compound  system  method  remark  Bader charge on the attacked Ta atom [e]  partial charge (Bader) on the leaving O [e]  q_Bader(F of the molecule) [e]  Bader charge on the transferred H atom [e]
amorphous Ta2O5  reaction Ta-O + HF → Ta-F + H-O of one molecule with one Ta-O bond, at one 2.06 Å bond picked for a low transition state, with the attacked Ta bonded to 5 O, and the leaving O to 2 Ta at an angle of 139° to the bond, in the product  r2SCAN+rVV10  a learned potential made the glass; other bonds change too; the attacked bond doesn't fully break  2.91  -1.26  -0.75  0.68